DFT-r2SCAN gives monoclinic Y5HfN6 (space group C2/m, No. 12) a mean Bader charge (Y) of 1.91 e, a mean Bader charge (Hf) of 2.29 e and a mean Bader charge (N) of -1.97 e.